Simulation summary

titanium zinc antimonide Ti10ZnSb5 (I422, #97) | r2SCAN | volume 18.0 Å³ per atom
LaScIrO6 (P-31c) | r2SCAN | shear modulus 49.2 GPa | Young's modulus 132 GPa | Poisson ratio 0.34 | density 6.26 g/cm³ | hydrostatic bulk modulus 133 GPa | universal anisotropy index 0.65
SrMgAsF (P4/nmm, #129) | r2SCAN | electron effective mass 0.40 electron masses
zirconium chromium germanide ZrCr3Ge2 (P63/mmc, #194) | r2SCAN | plasma frequency 1.79 eV | rms Fermi velocity 2.16 ×10⁵ m/s | resistivity times mean free path 37.1 ×10⁻¹⁶ Ω m² | lowest plasma frequency 1.75 eV | highest plasma frequency 1.85 eV | resistivity times mean free path along best axis 36.0 ×10⁻¹⁶ Ω m²